Calculated properties

compound & space group & case & functional & remark & result \\
\hline
BePb3S4 & P-43m & - & r2SCAN meta-GGA & doubtful: the cell is unstable against strain in DFT & elastic stiffness c11 55.10 GPa; elastic stiffness c12 44.37 GPa; elastic stiffness c44 -45.52 GPa \\
RhZn7 & Fm-3m & - & DFT (PBEsol) & without LO-TO splitting & top zone-centre optical mode 227 1/cm \\
CaRh3Sn2 & P6/mmm & on the lattice of CaRh3Ge2 & PBEsol+DMFT & - & maximum long-time d-shell magnetic moment in the paramagnetic phase 0.000 Bohr magnetons; largest instantaneous d-shell magnetic moment 1.064 Bohr magnetons; quasiparticle mass enhancement 1/Z 1.067 \\
Au3AsS3Te & R3m & with the lattice vectors of Ag3AsS3Te & DFT (PBEsol) & - & electronic density of states near the Fermi level (within about 0.2 eV) 0.408 states/eV per atom \\
CaCdOS & P63mc & - & DFT (PBEsol) & - & elastic Debye temperature θ_D 323.3 K \\
TlInCuCl2Br2 & I4mm & - & HSE06 hybrid DFT & - & calculated band-gap energy 0.00 eV \\
Cd5Zn2Se7 & R3m & - & LAK & doubtful: it includes the strain energy of another functional's geometry & formation energy -0.82 eV per atom \\
Ba7Bi3S2 & I4/mmm & - & rMS-RPBEl & - & calculated band-gap energy 0.00 eV \\
CS2 & P42/mnm & pressurized to 2 GPa & vdW-DF3-opt1 & - & mean atomic volume 21.1 A^3/atom \\
monoclinic CoGe & - & - & DFT (PBEsol) & - & formation energy -0.30 eV per atom \\
Zr3Si5C8 & P3m1 & - & DFT (PBEsol) & - & calculated band-gap energy 0.73 eV \\
CdHg2S2Se & Cmc21 & - & HSE06 hybrid DFT & - & formation energy -0.40 eV per atom \\